crystal; case; functional; remark; result
near-interfacial oxygen vacancy in the SiO₂/Ge(001) system; a-SiO₂ side, 5.3 Å from interface 2, site with 2 Si nearest neighbors; HISS; "one site in one model; one charge is only metastable; the same calculation in HSE06 missed its lab check"; "Et − Ev (+2/+1), Ge -0.52 eV; Et − Ev (+2/0), Ge -1.69 eV; Et − Ev (+1/0), Ge -2.85 eV"
near-interfacial oxygen vacancy in the HfO₂/Ge(001) system; 0.2 Å into the amorphous HfO2 from interface 2, the lower (001) face of Ge against HfO2, at a site bonded to 2 Ge + 1 Hf; HISS; "one site in one model; one charge is only metastable; includes a wider rearrangement of the stack; a lower structure may be missing; the same calculation in HSE06 missed its lab check"; Et − Ev (+2/0), Ge -0.29 eV
undercoordinated Ge site (one dangling bond, three bonds to Ge) occupied by B instead of Ge near the interface between a film of Al₂O₃ and its Ge(001) substrate; 0.5 Å deep in Ge, interface 2, bottom Ge(001)/Al₂O₃ interface; r2SCAN meta-GGA; "one site in one model; the same calculation in HSE06 missed its lab check"; Et − Ev (0/-1), Ge 0.16 eV
interstitial H near the interface of GeO2 on Ge(111); 1.2 Å into the amorphous GeO2 from interface 1, bonded to 1 O at charge +1, bonded to 1 O at charge -1; TASK; "one site in one model; the H stays a proton, with its electrons on the stack's own atoms; the same calculation in HSE06 missed its lab check"; Et − Ev (+1/-1), Ge 0.30 eV